r²SCAN+rVV10 predicts that MoCl5 adsorbed on a full inhibitor layer of trimethylamine (bound by NMe3 → C3H8N* + ½ H2; 3.3 per nm²), less one molecule per cell, on clean (110) surface of molybdenum (lateral cell area: 1.54 nm²) has a closest approach of the molecule's Cl to any surface Mo atom of 2.48 Å, a min. d(Mo···Mo) between adsorbate and surface of 2.54 Å, a z(Mo, precursor) − z(top heavy atom, undisturbed layer) of -1.1 Å and an adsorbate net charge from Bader analysis of -2.09 e.